Calculated properties

According to HSE06 hybrid DFT, Mg6HfS8 (Fm-3m, no. 225) has a highest vibration at Γ, without the longitudinal shift, in HSE06 of 362 cm⁻¹, a strength of the strongest infrared line in HSE06 of 7227 km/mol per formula unit, a strength per volume of all the infrared lines in HSE06 of 29.16 km/mol per Å³, a share of the strongest infrared line in the strength of all, in HSE06 of 88 % and a frequency of the strongest infrared line in HSE06 of 225 cm⁻¹.
At the HSE06 hybrid DFT level, SrCd2Sb2 (P-3m1, no. 164) shows a calculated least direct gap of 0.67 eV.
At the r2SCAN meta-GGA level, the (10-10) surface of La5NdAl6O18 (P321) shows a surface energy of 1.6 J/m2.
At the optB86b-vdW level, CsYAgTe3 (Cmcm) shows a volume of 35 Å³/atom.
At the r2SCAN meta-GGA level, lithium scandate (LiScO2) (I41/amd, no. 141) shows a formation energy of -3.3 eV/atom.
At the r²SCAN+rVV10 level, ordered Mg0.375Cd0.625Sb (P1, no. 1) shows a calculated band gap of 0.6 eV.
When CrTe (P63/mmc) is measured, the saturation moment per atom is 1.2 μB (hexagonal pyrrhotite structure, 0 K). According to r2SCAN meta-GGA, NiAs-type chromium monotelluride has a magnetic moment of 2.0 μB/atom.
At the r2SCAN meta-GGA level, Na2AgAl4Ge2 (I4/mmm, no. 139) shows a bulk modulus of 51 GPa.
At the r2SCAN meta-GGA level, MgNi3Ge2 (P6mm, no. 183) (remark: the magnetic order is undecided) shows a largest atomic moment of 0.10 μB, a magnetisation of 0.04 T, a size of the spin polarisation at Fermi level of 21 % and a lead of parallel spins over the best other order of 1.1 meV per magnetic atom.
At the r²SCAN+D4 level, Zr2CBr2 (P-3m1) shows a formation energy of -1.5 eV/atom.
At the the Boltzmann equation for a metal (on r²SCAN's electron-phonon coupling, with PBEsol's spin-orbit correction) level, Lu3SiSe2 (Immm, no. 71) (spin-orbit: if heavy) shows a phonon-limited resistivity at 300 K in r2SCAN, with any correction for spin-orbit coupling of 18.28 μΩ cm, a phonon-limited resistivity at 300 K along the best direction in r2SCAN, with any correction for spin-orbit coupling of 16.06 μΩ cm, a ratio of the highest to the lowest resistivity by direction in r2SCAN, with any correction for spin-orbit coupling of 1.24, a mean free path of electrons at 300 K in r2SCAN, with any correction for spin-orbit coupling of 11.9 nm, a Drude lifetime of the electrons at 300 K of 14.7 fs and a resistivity at 300 K of a square wire 8 nm wide in r2SCAN, with any correction for spin-orbit coupling of 28.5 μΩ cm.
According to r²SCAN+rVV10, CuAsTeSe (C2/m, no. 12) has a density of 5.78 g/cm³, an energy above competing phases of 37 meV/atom and a cohesive energy of 3.18 eV/atom.
At the r2SCAN meta-GGA level, Mg4ScO5 (R-3m, no. 166) shows a width of the clear window above the lowest plasmon of 4.12 eV, a width of the hyperbolic range of photon energy of 1.05 eV, a chroma C* of 30, a lightness L* of 63, a redness a* of -17 and a yellowness b* of 25.
According to the Bethe-Salpeter equation (on r²SCAN's bands), Na7Ge3Se7 (P-1, no. 2) has a binding energy of the lowest singlet exciton by the Bethe-Salpeter equation of 0.260 eV, a height of the first bright exciton above the lowest singlet of 0.000 meV and a separation of the lowest singlet from the first that isn't dark of 0.000 meV.
At the HSE06 hybrid DFT level, ZnSb2 (P41212, no. 92) shows a calculated band gap of 1.4 eV.
According to anisotropic Eliashberg theory in r²SCAN, Tc3N (P-6m2) (spin-orbit: if heavy) has a superconducting temperature by anisotropic Eliashberg theory in r2SCAN, with any correction for spin-orbit coupling of 2.8 K.
When ZrO2 (monoclinic, P21/c) is measured, the mean surface energy is 2.9 J/m² (surface enthalpy, hydrated surface, averaged over facets, calorimetry on nanoparticles). At the r2SCAN meta-GGA level, the (111) surface of orthorhombic-I ZrO2 (Pbca) shows a surface energy of 1.3 J/m2.
According to r²SCAN's bands fitted to HSE06's (with spin-orbit coupling), BiCuTe2 (P3m1, no. 156) (temperature: 300, bands: hse06, carriers: holes, doping: 19) has a band gap of the bands used, in HSE06 with spin-orbit coupling of 0.09 eV.
According to r²SCAN+rVV10, a (10-12)-oriented CaAs2O6 surface (P-31m, no. 162) has a surface energy of 1.1 J/m2.
At the r2SCAN meta-GGA level, Hf3Bi (I-4) shows a volume of 23 Å³/atom.
According to HSE06 hybrid DFT, HfNb4O8 (P63/mmc, no. 194) has a volume of 12 Å³/atom.
According to r²SCAN+rVV10, Nb4MoGaSn2 (I4/mcm, no. 140) has a density of 8.99 g/cm³, an energy above competing phases of 28 meV/atom, a cohesive energy of 5.61 eV/atom and a states at Fermi level of 0.51 per eV per atom.
At the r²SCAN+U level, Mg15Ni14O32 (R32, no. 155) shows a calculated band gap of 1.0 eV.
According to r2SCAN meta-GGA, magnesium hexafluorotitanate (MgTiF6) (R-3, no. 148) has a volume of 13 Å³/atom.
At the HSE06 hybrid DFT level, NaSmRhTaO6 (P21/m, no. 11) (remark: 4f levels left out) shows a calculated least direct gap of 2.51 eV.
At the r²SCANh level, CdZnSi2P4 (I-4) shows a formation energy of -0.3 eV/atom.
According to r²SCAN+U, Li5Cr2V5O12 (P1, no. 1) has a bulk modulus of 153 GPa.
According to r2SCAN meta-GGA, SrLaGa3O7 (Cmm2, no. 35) has a magnetic moment of 0.0 μB/atom.
At the HSE06 hybrid DFT level, RbCuGeS3 (P4cc, no. 103) shows a magnetic moment of 0.0 μB/atom.
At the r2SCAN meta-GGA level, AlTa3O6 (P6322, no. 182) shows a formation energy of -2.7 eV/atom.
According to r2SCAN meta-GGA, LaNb4O6 (P4/mmm, no. 123) has a density of 7.20 g/cm³, an energy above competing phases of 81 meV/atom, a cohesive energy of 6.89 eV/atom and a states at Fermi level of 0.38 per eV per atom.
According to AMSET without the carriers' screening of phonons (r²SCAN's bands fitted to HSE06's, with spin-orbit coupling), BiCdI2 (P-3m1) (temperature: 600, bands: hse06, carriers: electrons, doping: 19) has a mobility of electrons at 600 K by AMSET of 20 cm²/(V s), a mobility of electrons at 600 K by AMSET along the second-best axis of 27 cm²/(V s), a share of polar phonons in the pure crystal's scattering of electrons at 600 K of 93 %, a rate at which polar phonons scatter electrons in the pure crystal at 600 K of 153.2 per ps, a mobility with 10¹⁹ electrons per cm³ at 600 K by AMSET of 19 cm²/(V s) and a conductivity with 10¹⁹ electrons per cm³ at 600 K by AMSET of 115 S/cm.